Simulation summary

We ran r²SCAN with HSE06 band edges on a Ti_Nb center in Li8Nb2O9 [P-1] (2i, frac. coords. 0.14 0.12 0.86, growth conditions minimizing the defect's E_form) (remark: further charges may be stable) and found that its formation energy E_f of the defect with charge 0 for a Fermi level at the top of the valence band is 1.34 eV and its formation energy E_f of the defect with charge -1 for a Fermi level at the top of the valence band is 2.40 eV.